Formula & Case & Functional & Ga-I distance (bond that the reaction forms) [Å] & Ga-I Mayer bond order (bond that the reaction forms) \\
\hline
the transition state of the gas-phase ligand exchange TiI4 + Ga(CH3)3 → Ti(CH3)I3 + Ga(CH3)2I & singlet path, step 1 of 2 & ωB97X-D3(BJ) & 2.84 & 0.23 \\